{"compound": "LiMgScWN4", "space_group": "Pc", "method": "r²SCAN", "energy of formation [eV per atom]": -1.22}
{"compound": "Pa2BeB10", "space_group": "Cmmm", "method": "r²SCAN", "energy of formation [eV per atom]": -0.48}